Simulation summary

Crystal	Symmetry	System	Method	Result
Bi12SnO20	I23	-1.2% uniaxial strain along [111]	HSE	calculated lowest direct band-gap energy E_dir 4.041 eV; energy difference ΔE with respect to the unstrained lattice 0.478 meV per atom; uniaxial stress σ (positive in tension) -0.774 GPa
LaInSe2	Pmn21	-	GGA-PBEsol	bulk modulus 59 GPa